DFT results

| Compound | Symmetry | System | Theory | Vacuum work function [eV] |
|---|---|---|---|---|
| orthorhombic Co₃Mn | Immm, no. 71 | (011) face | r²SCAN | 4.17 |
| hexagonal Cr₃Ca₅O₁₃ | P6₃/m, no. 176 | (112̄1) face | r²SCAN | 3.77 |
| tetragonal GaRu₃Ge₂ | P4/mmm, no. 123 | (100) face | r²SCAN | 4.70 |
| tetragonal MnAgKTe₂ | P4/nmm, no. 129 | (103) face | r²SCAN+rVV10 | 3.86 |
| orthorhombic VTiN₂ | Pmmn, no. 59 | (101) face | r²SCAN | 2.96 |
| hexagonal GaPdMn | P6₃/mmc, no. 194 | (112̄4) face | r²SCAN | 4.37 |
| tetragonal CoCaN | P4₂/mmc, no. 131 | (104) face | GGA-PBEsol | 2.81 |
| Ni9Sn | P4/m | (100) surface | r²SCAN | 4.58 |
| MnPtO4 | I41md | (100) surface | r²SCAN | 7.12 |
| cubic PdRuFe₂ | Fm3̄m, no. 225 | (210) face | r²SCAN | 4.26 |
| tetragonal Mn₃Cr₂ | I4/mmm, no. 139 | (215) face | r²SCAN+rVV10 | 4.03 |
| hexagonal ZnMn₃NbHf | P6₃mc, no. 186 | (112̄0) face | r²SCAN | 3.97 |